Computed values

Within DFT-r2SCAN, intermetallic La<sub>2</sub>Pd<sub>3</sub> [Cmce] is found to have an average partial charge on lanthanum by Bader partitioning of 1.39 e and an average partial charge on palladium by Bader partitioning of -0.92 e.
Within r2SCAN + spin-orbit coupling, BaAg<sub>6</sub>O<sub>4</sub> (barium silver oxide) [Pnna] is found to have an electronic band gap at the r2SCAN+SOC level of 1.26 eV.
TiMo3 [Immm] was studied in DFT-r2SCAN, where its spectral width of the hyperbolic regime equals 0.00 eV and its ⟨ε<sub>2</sub>^inter⟩ (800–2500 nm) equals 55.
CaNi2Si [Cmcm] was studied in DFT-r2SCAN, where its d<sub>NN</sub>(Ni–Si) equals 2.28 Å and its d<sub>NN</sub>(Ca–Si) equals 2.95 Å.